Within r2SCAN meta-GGA, Hf<sub>4</sub>InAl [#12] is found to have a permittivity at 633 nm (ε1) of 0.96 and a permittivity at 633 nm (ε2) of 22.